Computed values

rhombohedral AlInO3 (space group R32, No. 155), in the unit cell of InGaO3 | HSEsol | calculated lowest direct bandgap 3.564 eV